Computed values

Within r2SCAN+rVV10, Rb2Tl8S5 (C2) is found to have a formation energy of -0.56 eV per atom.
Within r2SCAN+U, GaMoF4 (I41md) is found to have a calculated least direct gap of 3.36 eV.
CsPd3Bi5 (P6mm) was studied in r2SCAN, where its density equals 8.78 g/cm³, its energy above competing phases equals 0 meV/atom, its cohesive energy equals 3.03 eV/atom and its states at Fermi level equals 0.25 per eV per atom.
Within r2SCAN, K3AsS4 (I-43m) is found to have a net magnetic moment of 0.00 μB per atom.
KAgO (I4/mmm) was studied in r2SCAN+rVV10, where its formation energy equals -0.89 eV per atom.
CsYW2O8 (P4/nnc) was studied in HSE06, where its formation energy equals -2.55 eV per atom.
AgMnO2 (C2/m) (start: HSE06) was studied in spin-polarised G0W0@HSE06, where its margin from the conduction edge up to the lowest empty d level by G0W0 from HSE06 equals 0.00 eV.
Within optB86b-vdW, Sn3Br2Cl4 (Pnma) is found to have a net magnetic moment of 0.00 μB per atom.